Calculated properties

Compound	Space group	Case	Theory	Remark	Result
RhAl	Pm-3m	V_Rh–C complex, C next to 4 Al and 1 Rh	RPBE on rescaled r²SCAN geometries	not checked against measurements	Eb of interstitial C to the vacancy (no ZPE, Eb > 0 for attraction) 1.15 eV; Eb(C–vacancy) for interstitial C (positive = bound, incl. r²SCAN ZPE) 1.16 eV
Ni2Si	Pnma	V_Si–C complex, C next to 6 Ni	PBEsol on rescaled r²SCAN geometries	not checked against measurements	Eb of interstitial C to the vacancy (no ZPE, Eb > 0 for attraction) 1.52 eV; Eb(C–vacancy) for interstitial C (positive = bound, incl. r²SCAN ZPE) 1.57 eV
CoAl	Pm-3m	V_Co–C complex, C next to 1 Co and 4 Al	PBEsol on rescaled r²SCAN geometries	not checked against measurements; run without spin, though r2SCAN would give the crystal moments	Eb of interstitial C to the vacancy (no ZPE, Eb > 0 for attraction) 0.33 eV; Eb(C–vacancy) for interstitial C (positive = bound, incl. r²SCAN ZPE) 0.37 eV
TiSi2	Fddd	C trapped at a vacancy of Ti, C next to 4 Si	RPBE on rescaled r²SCAN geometries	not checked against measurements	Eb of interstitial C to the vacancy (no ZPE, Eb > 0 for attraction) 0.55 eV; Eb(C–vacancy) for interstitial C (positive = bound, incl. r²SCAN ZPE) 0.55 eV
PtAl2	Fm-3m	V_Pt–C complex, C next to 8 Al	r²SCAN+rVV10 on rescaled r²SCAN geometries	not checked against measurements; a lower, broken-up form of the interstitial isn't counted	Eb of interstitial C to the vacancy (no ZPE, Eb > 0 for attraction) 2.85 eV; Eb(C–vacancy) for interstitial C (positive = bound, incl. r²SCAN ZPE) 2.92 eV
Al3Sc	Pm-3m	C trapped at a vacancy of Sc, C next to 4 Al and 1 Sc	RPBE on rescaled r²SCAN geometries	not checked against measurements; a site further from the vacancy may bind it more	Eb of interstitial C to the vacancy (no ZPE, Eb > 0 for attraction) -0.17 eV; Eb(C–vacancy) for interstitial C (positive = bound, incl. r²SCAN ZPE) -0.16 eV
Rh	Fm-3m	one carbon atom captured by a single vacancy, C next to 5 Rh	PBEsol on rescaled r²SCAN geometries	not checked against measurements	Eb of interstitial C to the vacancy (no ZPE, Eb > 0 for attraction) 0.56 eV; Eb(C–vacancy) for interstitial C (positive = bound, incl. r²SCAN ZPE) 0.56 eV
TiAl	P4/mmm	V_Ti–C complex, C next to 2 Al and 3 Ti	PBEsol on rescaled r²SCAN geometries	not checked against measurements; run without spin, though r2SCAN would give the crystal moments; a site further from the vacancy may bind it more	Eb of interstitial C to the vacancy (no ZPE, Eb > 0 for attraction) -0.48 eV; Eb(C–vacancy) for interstitial C (positive = bound, incl. r²SCAN ZPE) -0.47 eV
NiAl	Pm-3m	C trapped at a vacancy of Ni, C next to 1 Ni and 4 Al	RPBE on rescaled r²SCAN geometries	not checked against measurements	Eb of interstitial C to the vacancy (no ZPE, Eb > 0 for attraction) 0.39 eV; Eb(C–vacancy) for interstitial C (positive = bound, incl. r²SCAN ZPE) 0.41 eV
Ti2N	P42/mnm	V_N–C complex, C next to 6 Ti	DFT-r2SCAN	not checked against measurements; the lowest interstitial has a host atom off its site, which may take a high barrier to reach; in the undisturbed crystal it would dissolve less, bind to vacancies much more strongly and perhaps move faster	Eb of interstitial C to the vacancy (no ZPE, Eb > 0 for attraction) 2.01 eV; binding energy Eb between the vacancy and the C interstitial (zero-point vibrations included, positive if binding is favourable) 2.01 eV
CoSi	P213	V_Si–C complex, C next to 7 Co	DFT-r2SCAN	not checked against measurements	Eb of interstitial C to the vacancy (no ZPE, Eb > 0 for attraction) 3.09 eV; binding energy Eb between the vacancy and the C interstitial (zero-point vibrations included, positive if binding is favourable) 3.16 eV
W	Im-3m	one carbon atom captured by a single vacancy, C next to 5 W	r²SCAN+rVV10 on rescaled r²SCAN geometries	not checked against measurements	Eb of interstitial C to the vacancy (no ZPE, Eb > 0 for attraction) 2.18 eV; Eb(C–vacancy) for interstitial C (positive = bound, incl. r²SCAN ZPE) 2.20 eV
TaN	P-6m2	V_N–C complex, C next to 6 Ta	RPBE on rescaled r²SCAN geometries	not checked against measurements	Eb of interstitial C to the vacancy (no ZPE, Eb > 0 for attraction) 8.74 eV; Eb(C–vacancy) for interstitial C (positive = bound, incl. r²SCAN ZPE) 8.73 eV